Simulation summary

formula; space group; case; functional; remark; E_f(q = +4, EF = E_VBM) [eV]; E_f(q = +3, EF = E_VBM) [eV]
wurtzite CdSe; P63mc; Sn on Se's site, in the growth that favours it most, with chemical potentials relative to the elements of 0 eV for Sn and -1.45 eV for Se; r2SCAN+rVV10 with HSE06 band edges; "an unsure finite-size correction; not checked against measurements"; -0.08; 0.34